Simulation summary

We ran r2SCAN+rVV10//rev-vdW-DF2 on MoN* + * → Mo* + N* on Mo(111), with * a surface site (remark: this method puts whole depositions too far uphill) and found that its energy change of the surface reaction, each species adsorbed on its own is -0.26 eV.